Task: estimate the DFT (r2SCAN) result for IrNiSi<sub>2</sub> in Pmn2<sub>1</sub>, #31 (+1.5% shear strain between [100] and [001]).
Answer: mean nearest-neighbor separation 2.348 Å, minimum first-shell distance around Ir 2.345 Å and longest Ir bond length in the first coordination shell 2.918 Å

Task: estimate the DFT-PBE result for Cd2HgZnS4 in P3m1.
Answer: m<sub>h</sub>* (harmonic average over directions) 0.276 mₑ

Q: What does DFT-PBEsol give for Al4As3N in P-43m (remark: doubtful)?
A: The near-Fermi-level density of states (DOS, window half-width ≈ 0.2 eV) is 0.042 states/eV per atom.

Q: What does MS2 give for Ge<sub>3</sub>C in P6<sub>3</sub>mc, #186 (remark: doubtful: it includes the strain energy of another functional's geometry)?
A: The formation energy is 0.58 eV/atom.